| Formula | Space group | Functional | Result |
|---|---|---|---|
| tetragonal sodium radium uranium oxide Na₂RaU₂O₇ | I4/mmm | r2SCAN+U shifted to the HSE06 gap | zero-frequency electronic refractive index 1.95; high-frequency dielectric constant 3.79; refractive index at a wavelength of 589 nm 1.99; optical birefringence (λ → ∞) 0.033; birefringence (λ = 589 nm) 0.030; reciprocal dispersive power 31 |
| cubic Zr₆Rh₇Al₁₆ intermetallic | Fm-3m | DFT-r2SCAN | cell volume per atom 15.9 A^3/atom |
| CeHoH2I4 | P-6m2 | r2SCAN+rVV10 | M_tot (excl. Ho 4f) 1 μB per formula unit; μ0M excluding Ho 4f moments 0.053 T |
| phosgenite-type lead bromocarbonate | - | DFT-r2SCAN | compression modulus 42 GPa |